DFT results

AgCu2 [P6_3/mmc, No. 194] | DFT-PBEsol | resistivity ρ at 300 K: 2.6 uOhm cm
TaCu3Zn2 [P4/mmm, No. 123] | DFT-r2SCAN | resistivity ρ at 300 K: 9.9 uOhm cm
W3Mo [Immm] | DFT-r2SCAN | resistivity ρ at 300 K: 5.4 uOhm cm
CaAu5 [F-43m, No. 216] | DFT-r2SCAN | resistivity ρ at 300 K: 30.4 uOhm cm
Ti2MoGe2Si4 [C222, No. 21] | DFT-PBEsol | resistivity ρ at 300 K: 17.7 uOhm cm
Mg3Al [Pm-3m] | DFT-r2SCAN | resistivity ρ at 300 K: 5.6 uOhm cm
AlB2-type titanium diboride [P6/mmm, No. 191] | DFT-r2SCAN (remark: doubtful: two programs disagree under PBEsol) | resistivity ρ at 300 K: 6.7 uOhm cm; vs experiment: resistivity 9 μΩ cm (C32 hexagonal)
ScIn2 [P6/mmm, No. 191] | DFT-PBEsol | resistivity ρ at 300 K: 31.8 uOhm cm
Ge5C [I-4m2, No. 119] | DFT-PBEsol (remark: doubtful) | resistivity ρ at 300 K: 54.0 uOhm cm
PtLi2In [P4/mmm, No. 123], with the lattice vectors of PtAu2In | DFT-PBEsol | resistivity ρ at 300 K: 14.7 uOhm cm
TiAgGa [Amm2] | DFT-r2SCAN | resistivity ρ at 300 K: 34.6 uOhm cm
Ta2PtAl3 [P6_3/mmc, No. 194], with the lattice vectors of Ta2NiAl3 | DFT-r2SCAN | resistivity ρ at 300 K: 14.0 uOhm cm
SrBa [Pm-3m, No. 221] | DFT-r2SCAN (remark: doubtful: two programs disagree under PBEsol) | resistivity ρ at 300 K: 42.4 uOhm cm
CaIr2SiP [I4mm, No. 107] | DFT-r2SCAN | resistivity ρ at 300 K: 17.6 uOhm cm
Y3PdAg2 [P4/mmm, No. 123] | DFT-PBEsol | resistivity ρ at 300 K: 20.8 uOhm cm
CaNi2P4 [I4/mmm, No. 139] | DFT-PBEsol | resistivity ρ at 300 K: 50.4 uOhm cm